Crystal, Symmetry, System, Method, Remark, Result
C, Fd-3m, "Li on C's site, net spin 1 μB at charge -2 and 0 μB at charge -3", HSE06 hybrid DFT, an unsure charge correction; such energies were too low in their lab check, vertical emission energy if radiative (electron capture at charge -2) 0.73 eV; vertical photoionization energy (electron release from charge -3) 1.18 eV; vertical emission energy if radiative (hole capture at charge -3) 4.11 eV; vertical photoionization energy (hole release from charge -2) 4.56 eV
m-zirconium(IV) oxide, -, "Sb at the Zr position (Sb_Zr), total magnetic moment 1 μB for q = 0 and 0 μB for q = -1", HISS, one charge is never the lowest (negative U); such values missed their lab check, vertical emission energy if radiative (electron capture at charge 0) 1.43 eV; vertical photoionization energy (electron release from charge -1) 4.04 eV
indium gallium zinc oxide, P2/m, "Al–vacancy complex (Al_Zn–V_In), cation-ordered structure, In site coordinated by 6 O, average distance 2.19 Å, total magnetic moment 1 μB for q = -1 and 0 μB for q = -2", r2SCAN meta-GGA, such energies were too low in their lab check, vertical emission energy if radiative (electron capture at charge -1) 0.77 eV; vertical photoionization energy (hole release from charge -1) 1.03 eV
wurtzite AlN, P63mc, "Re on Al's site, net spin 1 μB at charge +1 and 0 μB at charge 0", DD-r2SCAN, such values missed their lab check, vertical emission energy if radiative (electron capture at charge +1) 2.16 eV; vertical photoionization energy (electron release from charge 0) 3.66 eV; vertical emission energy if radiative (hole capture at charge 0) 2.99 eV; vertical photoionization energy (hole release from charge +1) 4.49 eV
cuprite (red copper oxide), -, "Mg at the Cu position (Mg_Cu), total magnetic moment 0 μB for q = +1 and 1 μB for q = 0", r2SCAN meta-GGA, it has rearranged away from the named sites; depends on the cell's size; such energies were too low in their lab check, vertical emission energy if radiative (electron capture at charge +1) 0.18 eV; vertical photoionization energy (electron release from charge 0) 0.30 eV; vertical emission energy if radiative (hole capture at charge 0) 0.49 eV; vertical photoionization energy (hole release from charge +1) 0.61 eV
diamond-cubic germanium, Fd-3m, "In–vacancy pair (In_Ge–V_Ge), total magnetic moment 1 μB for q = -2 and 0 μB for q = -3", HSE06 hybrid DFT, it has rearranged away from the named sites; depends on the cell's size; such energies were too low in their lab check, vertical emission energy if radiative (electron capture at charge -2) 0.18 eV; vertical photoionization energy (electron release from charge -3) 0.22 eV; vertical emission energy if radiative (hole capture at charge -3) 0.57 eV; vertical photoionization energy (hole release from charge -2) 0.61 eV
baddeleyite-type hafnium(IV) oxide, -, "Ca–H complex (Ca_Hf–H_i), spin-polarized, total moment 0 μB at charge state +1 and 1 μB at charge state 0, not the lowest-energy structure but a metastable one at charge state 0", DD-r2SCAN, one charge is never the lowest (negative U); such values missed their lab check, vertical emission energy if radiative (electron capture at charge +1) 0.61 eV
cassiterite (tin(IV) oxide), -, "Ni at the Sn position (Ni_Sn), total magnetic moment 1 μB for q = +1 and 0 μB for q = 0", DD-r2SCAN, a lower electronic state was found; such values missed their lab check, vertical emission energy if radiative (electron capture at charge +1) 1.81 eV; vertical photoionization energy (hole release from charge +1) 2.17 eV
cubic yttrium sesquioxide, -, "Co at the Y position (Co_Y), Y sublattice position coordinated by 6 O atoms, mean separation 2.28 Å, total spin magnetization 3 μB (charge state -1), 2 μB (charge state -2), metastable state of the -1 defect", HSE06 hybrid DFT, the host also self-traps holes; such energies were too low in their lab check, vertical emission energy if radiative (hole capture at charge -2) 3.47 eV
hexagonal La2O3, P-3m1, "Ni on La's site, net spin 5 μB at charge +2 and 4 μB at charge +1", DD-r2SCAN, the same atoms are lower as another defect; the spin is unsure; the host also self-traps holes; such values missed their lab check, vertical emission energy if radiative (hole capture at charge +1) 0.08 eV; vertical photoionization energy (hole release from charge +2) 2.47 eV
zinc-blende cadmium(II) telluride, F-43m, "Pd at the Cd position (Pd_Cd), total magnetic moment 2 μB for q = 0 and 1 μB for q = -1", DD-r2SCAN, such values missed their lab check, vertical emission energy if radiative (electron capture at charge 0) 0.68 eV; vertical photoionization energy (electron release from charge -1) 1.07 eV; vertical emission energy if radiative (hole capture at charge -1) 0.72 eV; vertical photoionization energy (hole release from charge 0) 1.12 eV
B1 magnesium monoxide, -, "Pt at the Mg position (Pt_Mg), total magnetic moment 2 μB for q = 0 and 1 μB for q = -1", HSE06 hybrid DFT, such energies were too low in their lab check, vertical emission energy if radiative (electron capture at charge 0) 0.24 eV; vertical photoionization energy (electron release from charge -1) 3.22 eV; vertical emission energy if radiative (hole capture at charge -1) 3.32 eV; vertical photoionization energy (hole release from charge 0) 6.30 eV
wurtzite gallium mononitride, -, "Mn–Sn complex (Mn_Ga–Sn_Ga), total magnetic moment 3 μB for q = +2 and 4 μB for q = +1", r2SCAN meta-GGA, the pair isn't bound at some charges; such energies were too low in their lab check, vertical emission energy if radiative (electron capture at charge +2) 1.36 eV; vertical photoionization energy (hole release from charge +2) 1.00 eV
theta-aluminum(III) oxide, C2/m, "N at the O position (N_O), at the O site with 3 Al neighbors (average distance 1.79 Å), spin moment 0 μB in the +1 charge state and 1 μB in the 0 charge state", DD-r2SCAN, a lower electronic state was found; such values missed their lab check, vertical emission energy if radiative (electron capture at charge +1) 1.55 eV; vertical photoionization energy (hole release from charge +1) 7.10 eV
zinc-blende gallium monoarsenide, -, "Pd at the Ga position (Pd_Ga), total magnetic moment 2 μB for q = +1 and 3 μB for q = 0", r2SCAN meta-GGA, the spin is unsure; such energies were too low in their lab check, vertical emission energy if radiative (electron capture at charge +1) 0.83 eV; vertical photoionization energy (electron release from charge 0) 0.94 eV; vertical photoionization energy (hole release from charge +1) 0.13 eV
argutite (germanium(IV) oxide), -, "Zn at the Ge position (Zn_Ge), total magnetic moment 3 μB for q = +1 and 2 μB for q = 0", HISS, such values missed their lab check, vertical emission energy if radiative (electron capture at charge +1) 3.90 eV; vertical photoionization energy (hole release from charge +1) 1.14 eV
α-quartz silicon(IV) oxide, P3221, "Ge–Sn complex (Ge_Si–Sn_Si), total magnetic moment 0 μB for q = 0 and 1 μB for q = -1", r2SCAN meta-GGA, the same atoms are lower as another defect; such energies were too low in their lab check, vertical emission energy if radiative (electron capture at charge 0) 0.13 eV; vertical photoionization energy (electron release from charge -1) 3.49 eV; vertical emission energy if radiative (hole capture at charge -1) 3.12 eV; vertical photoionization energy (hole release from charge 0) 6.48 eV
diamond cubic elemental silicon, -, "S–O complex (S_Si–O_i), total magnetic moment 0 μB for q = +2 and 1 μB for q = +1", HSE06 hybrid DFT, such energies were too low in their lab check, vertical emission energy if radiative (electron capture at charge +2) 0.52 eV; vertical photoionization energy (electron release from charge +1) 0.91 eV; vertical emission energy if radiative (hole capture at charge +1) 0.24 eV; vertical photoionization energy (hole release from charge +2) 0.62 eV
bixbyite In2O3, Ia-3, "Zn on In's site next to a vacancy of In, on the In site with 6 O neighbours at a mean 2.18 Å and the In site with 6 O neighbours at a mean 2.19 Å, net spin 0 μB at charge -2 and 1 μB at charge -3, in a metastable form at charge -2", r2SCAN meta-GGA, one charge is never the lowest (negative U); a lower electronic state was found; the pair isn't bound at some charges; the host also self-traps holes; such energies were too low in their lab check, vertical emission energy if radiative (hole capture at charge -3) 0.31 eV
beta-carborundum, -, "Pt at the Si position (Pt_Si), total magnetic moment 0 μB for q = +2 and 1 μB for q = +1", HISS, the same atoms are lower as another defect; such values missed their lab check, vertical emission energy if radiative (electron capture at charge +2) 1.58 eV; vertical photoionization energy (electron release from charge +1) 2.20 eV; vertical emission energy if radiative (hole capture at charge +1) 0.55 eV; vertical photoionization energy (hole release from charge +2) 1.17 eV
β-trisilicon tetranitride, P63/m, "Tc at the Si position (Tc_Si), total magnetic moment 2 μB for q = +1 and 1 μB for q = 0", HSE06 hybrid DFT, such energies were too low in their lab check, vertical emission energy if radiative (electron capture at charge +1) 3.50 eV; vertical photoionization energy (electron release from charge 0) 4.69 eV; vertical emission energy if radiative (hole capture at charge 0) 1.08 eV; vertical photoionization energy (hole release from charge +1) 2.27 eV
anatase TiO2, I41/amd, "Co on Ti's site, net spin 3 μB at charge +2 and 2 μB at charge +1, in a metastable form at charge +2", r2SCAN meta-GGA, the same atoms are lower as another defect; such energies were too low in their lab check, vertical emission energy if radiative (electron capture at charge +2) 1.73 eV
zinc-blende aluminium arsenide, -, "Al vacancy (V_Al), spin-polarized, total moment 2 μB at charge state +1 and 3 μB at charge state 0, not the lowest-energy structure but a metastable one at charge state +1", DD-r2SCAN, the same atoms are lower as another defect; may be a broken-symmetry spin state; the spin is unsure; such values missed their lab check, vertical emission energy if radiative (electron capture at charge +1) 1.96 eV; vertical photoionization energy (hole release from charge +1) 0.38 eV
hafnium zirconate, Pc, "Si at the Hf position (Si_Hf), spin-polarized, total moment 0 μB at charge state 0 and 1 μB at charge state -1, not the lowest-energy structure but a metastable one at charge state -1", r2SCAN meta-GGA, it has rearranged away from the named sites; the host also self-traps holes; such energies were too low in their lab check, vertical emission energy if radiative (hole capture at charge -1) 3.43 eV